First-principles data

Crystal & Case & Method & Mo-C distance (bond that the reaction breaks) [Å] & Mo-C Mayer bond order (bond that the reaction breaks) & Al-Cl distance (bond that the reaction breaks) [Å] & Al-Cl Mayer bond order (bond that the reaction breaks) & Mo-Cl distance (bond that the reaction forms) [Å] & Mo-Cl Mayer bond order (bond that the reaction forms) \\
\hline
the transition state of the gas-phase ligand exchange MoCp2Cl2 + AlCl3 → MoCpCl3 + AlCpCl2 & triplet path, step 1 of 2 & ωB97X-D3(BJ) & 2.30 & 1.09 & 2.12 & 1.09 & 3.56 & 0.09 \\